Simulation summary

* hexagonal Ti₆Ge₂Pt [P6̄2m]: DFT (PBEsol) average volume per atom 16.0 Å^3/atom
* tetragonal AlB₄N₅ [I4̄]: GFN1-xTB (tight binding) (remark: without LO-TO splitting) maximum zone-center phonon frequency (no LO-TO splitting) 936 cm-1